DFT results

Task: estimate the r2SCAN+rVV10 with HSE06 band edges result for Fm-3m Ag(100) on an I4/mmm Ba3In2O6(001) substrate (remark: this method failed a lab check: a barrier's change between two metals on one substrate).
Answer: n-SBH -0.0201 eV and p-SBH 2.14 eV

Q: What does r2SCAN with HSE06 band edges give for InAs(001) contacted by V (remark: this method failed a lab check: a barrier's change between two contacts on one III–V crystal; this method failed a lab check: a barrier's change between two nitrides or other such compounds on Si or Ge)?
A: The n-SBH is -0.376 eV and the p-SBH is 0.625 eV.

Q: What does r2SCAN+rVV10 with HSE06 band edges give for the Nb2CS2/monolayer GaTe contact (remark: this method failed a lab check: a barrier's change between two contacts, against spectra)?
A: The n-SBH is 1.78 eV and the p-SBH is 0.346 eV.

Q: What does r2SCAN with HSE06 band edges give for CdSe(10-10) contacted by Zr (remark: this method failed a lab check: a barrier's change between two contacts on one III–V crystal; this method failed a lab check: a barrier's change between two nitrides or other such compounds on Si or Ge)?
A: The n-SBH is -0.351 eV and the p-SBH is 1.77 eV.

Task: estimate the r2SCAN+rVV10 with HSE06 band edges result for Fm-3m CoSi2(111) on a P-3m1 MgO2H2(0001) substrate (remark: this method failed a lab check: a barrier's change between two metals on one substrate).
Answer: n-SBH 5.27 eV and p-SBH 1.27 eV

Task: estimate the r2SCAN with HSE06 band edges result for GaP(001) contacted by Li (remark: this method failed a lab check: a barrier's change between two contacts on one III–V crystal; this method failed a lab check: a barrier's change between two nitrides or other such compounds on Si or Ge).
Answer: n-SBH 0.828 eV and p-SBH 1.41 eV

Q: What does r2SCAN with HSE06 band edges give for InAlP2(001) contacted by TaSi2 (remark: this method failed a lab check: a barrier's change between two contacts on one III–V crystal; this method failed a lab check: a barrier's change between two nitrides or other such compounds on Si or Ge)?
A: The n-SBH is 1.12 eV and the p-SBH is 1.11 eV.

Q: What does r2SCAN+rVV10 with HSE06 band edges give for P63/mmc NiSb(10-10) on R-3c Al2O3(01-12), fit 2 (remark: this method failed a lab check: a barrier's change between two metals on one substrate)?
A: The n-SBH is 4.54 eV and the p-SBH is 3.66 eV.